Simulation summary

neodymium copper oxide (Nd2CuO4) (I4/mmm), biaxially strained by -1.5% in the (001) plane; r2SCAN meta-GGA; net magnetic moment μ: 0.82 μ_B/atom
lead titanium vanadium oxide (Pb5TiV4O15) (Cmm2); r2SCAN meta-GGA; net magnetic moment μ: 0.00 μ_B/atom
barium iron niobium oxide (Ba2FeNbO6) (P4/mmm); GGA-PBE; net magnetic moment μ: 0.40 μ_B/atom
molybdenum indium selenide (Mo4InSe8) (F-43m), -1.5% axial strain in the [110] direction; GGA-PBEsol (remark: doubtful: the cells may differ in a second way, such as a distortion that only some of them made, so their differences needn't come from the stated change); net magnetic moment μ: 0.07 μ_B/atom
intermetallic NiPd2Zn (P4/mmm), with the lattice vectors of NiCu2Zn; GGA-PBE; net magnetic moment μ: 0.05 μ_B/atom
Zr2VN (P63/mmc); GGA-PBEsol; net magnetic moment μ: 0.31 μ_B/atom
intermetallic Ru2CoNiPt4 (R-3m); GGA-PBE; net magnetic moment μ: 0.49 μ_B/atom
intermetallic Fe3Co3Ni2 (Pmmm); vdW-DF-cx; net magnetic moment μ: 1.69 μ_B/atom
niobium chromium carbide (NbCr3C4) (Pmmm), with the lattice vectors of VCr3C4; GGA-PBEsol; net magnetic moment μ: 0.23 μ_B/atom
ScFeBC (P4mm); r2SCAN meta-GGA; net magnetic moment μ: 0.46 μ_B/atom
Ni2In-type FeNiGe, under biaxial strain of +2.4% in the (11-20) plane, other dimensions fixed; LDA (VWN); net magnetic moment μ: 0.79 μ_B/atom
intermetallic Rb4Ni7In2 (R-3m); GGA-PBE; net magnetic moment μ: 0.00 μ_B/atom